Simulation summary

r2SCAN on r2SCAN+rVV10 geometries run on (101) surface of α-cristobalite SiO2 with a single-silanol density of 4.9 nm⁻², C atom (in C6H17HfN2O; bonded to 3 H and C; one of 2 alike) of the adsorbed product of the step O-Hf(NEtMe)3* + H2O → O-Hf(NEtMe)2(OH)* + HNEtMe (earlier: Hf(NEtMe)4 binds at O-H and loses NEtMe as HNEtMe), areal coverage of 0.61 per square nanometer (remark: the product may have lower forms) finished: Bader effective charge of carbon in the ground state = 0.09 e, C Bader charge (core-hole state, incl. hole charge) = -1.04 e, Bader electrons gained by the adsorbate upon core-hole creation (overestimates the charge transfer) = 0.05, range (max − min) of C 1s shifts over like atoms in the initial-state approximation = 0.25 eV
r2SCAN ΔSCF run on InGaZnO4 in the amorphous state, O atom (neighbours Zn at 1.94 Å (which has 4 O), Zn at 1.95 Å (4 O), In at 2.11 Å (5 O), Zn at 2.33 Å (5 O)), sample 1, generated by quenching, no defect introduced (remark: not checked against measurements; a learned potential made the glass) finished: ΔEB(O 1s) with respect to the pristine-film O average = 0.09 eV